First-principles data

Compound  Case  Functional  Share released [%]
CFI-framework SiO₂ at 455 K and 4 bar  10% SF6 in N2, emptied to 0.02 bar  Ours   (PBE-D4)  81.0